Compound & Space group & Method & Result \\
\hline
ordered Ag3In0.5Al0.5 & P4/mmm & r²SCAN & 4d-projected local density of states at the Fermi level per eV per silver atom 0.047; 5s-projected local density of states at the Fermi level per eV per indium atom 0.089; 5p-projected local density of states at the Fermi level per eV per indium atom 0.54; 3p-projected local density of states at the Fermi level per eV per aluminum atom 0.55 \\
Se2TeZr2 & Immm & r2SCAN+rVV10 & interband ε2 at 0.5 eV 18; interband ε2 at 0.75 eV 8.2; interband ε2 at 1 eV 5.8; interband ε2 at 1.25 eV 3.1; interband ε2 at 1.5 eV 3.2; interband ε2 at 2 eV 13 \\
BCCoHf & P4/nmm & r²SCAN & bulk modulus of elasticity 251 GPa \\
C10H8BrN3O2 & P-1 & r2SCAN+rVV10 & hole effective mass along [110] 3.5 m_e; hole effective mass along [1−10] 4.7 m_e \\
Pd9PtAu2 & P4/mmm & r²SCAN & local magnetic moment on Pt 0.47 μB; local magnetic moment on Au 0.03 μB \\
GdO16V4Y3 & C222 & r²SCAN & first-neighbor distance r(V–O) 1.71 Å; first-neighbor distance r(Y–O) 2.30 Å; first-neighbor distance r(Gd–O) 2.34 Å \\
HfSe4V & C2/m & r2SCAN+rVV10 & heat of formation -1.14 eV per atom \\
Er3LaS6 & P2_1/m & r²SCAN & Vzz(La) -3.79 ×10²¹ V/m²; electric field gradient asymmetry η at the lanthanum nucleus 0.36; unsigned quadrupole coupling constant (QCC) of La 18.9 MHz; highest NQR transition frequency for La 3.99 MHz \\